Au₂CuLa (Cmcm)
functional: GGA-PBEsol
calculated band gap E_g: 0.00 eV

(100) BaBi₂In₄ surface (P4₂/mnm), 9.1 Å film
functional: GGA-PBEsol
calculated band gap E_g: 0.00 eV

C₄GeSi₃ (Amm2)
functional: RPA@r2SCAN
heat of formation: -0.08 eV atom⁻¹

Sc₄Y (I4/mmm), neutral V_Y, 25-atom cell, Y-rich
functional: GGA-PBEsol
formation energy: 1.50 eV